DFT results

- Si(111):Cl, reaction GeCl2(g) + Cl* → GeCl3* (insertion in a surface bond) at a surface Si atom, in-plane supercell area of 1.15 nm²: transition-state theory on HSE06-D3(BJ)//r2SCAN+rVV10 (remark: not checked against measurements) log10 of the rate constant of crossing the barrier in s⁻¹ (from the adsorbed state, 800 °C) 4.1, log10 of the rate constant of crossing the barrier in s⁻¹ (from the adsorbed state, 1000 °C) 5.2